Simulation summary

CoSi (P213), B trapped at a vacancy of Si, B next to 7 Co and 6 Si / RPBE on rescaled r²SCAN geometries (remark: not checked against measurements) / binding energy of interstitial B to the vacancy (positive if they attract, without zero-point energy): 3.57 eV / binding energy of interstitial B to the vacancy (positive if they attract, with zero-point energy from r2SCAN): 3.64 eV
AlTi2N (P63/mmc), boron trapped by the aluminum vacancy, 6 Al and 6 Ti around the boron atom / r²SCAN+rVV10 on rescaled r²SCAN geometries (remark: not checked against measurements) / binding energy of interstitial B to the vacancy (positive if they attract, without zero-point energy): 1.89 eV / binding energy of interstitial B to the vacancy (positive if they attract, with zero-point energy from r2SCAN): 1.94 eV
AlSc (Pm-3m), boron trapped by the scandium vacancy, 4 Al and 3 Sc around the boron atom / PBEsol on rescaled r²SCAN geometries (remark: not checked against measurements; a site further from the vacancy may bind it more) / binding energy of interstitial B to the vacancy (positive if they attract, without zero-point energy): -0.22 eV / binding energy of interstitial B to the vacancy (positive if they attract, with zero-point energy from r2SCAN): -0.17 eV
ZrC (Fm-3m), B trapped at a vacancy of Zr, B next to 4 C, host C displaced off the lattice sites / r²SCAN+rVV10 on rescaled r²SCAN geometries (remark: not checked against measurements; the lone vacancy reconstructs, with host C displaced off the lattice sites) / binding energy of interstitial B to the vacancy (positive if they attract, without zero-point energy): 4.22 eV / binding energy of interstitial B to the vacancy (positive if they attract, with zero-point energy from r2SCAN): 4.25 eV